| Formula | Space group | Theory | Remark | Atomic volume [Å³ per atom] |
|---|---|---|---|---|
| HfAuAg | P4/nmm | DFT-PBEsol | - | 18.2 |
| In₂HfSiO₇ | Cm | DFT-PBEsol | - | 13.5 |
| MnAl3 | Fmmm | HISS | doubtful | 16.0 |
| BaSrZrTiO₆ | F-43m | AM05 | - | 13.3 |